Mg3BN3 (space group P63/mmc)
functional: DFT (r2SCAN)
static dielectric constant ε0: 8.7

MnPSe3 (space group R-3, No. 148)
functional: r²SCAN+rVV10
phonon cutoff frequency: 485 cm^-1
mean phonon frequency: 185 cm^-1
ΘD from the first moment of the phonon DOS: 356 K
widest gap in the phonon density of states: 125 cm^-1
zero-point energy (ZPE): 34.5 meV/atom
cv at 298 K: 0.353 kJ/(kg K)

perovskite NdO3Rh (space group Pnma, No. 62), 300 K
functional: DFT (r2SCAN)
a-axis phonon thermal conductivity κph: 8.3 W/(m·K)
lattice thermal conductivity along the b axis: 7.2 W/(m·K)
κL,c: 7.4 W/(m·K)

BTe (space group R-3m, No. 166)
functional: r²SCAN+rVV10
mean on-site interatomic force constant (IFC) for B: 229 N/m
mean on-site interatomic force constant (IFC) for Te: 180 N/m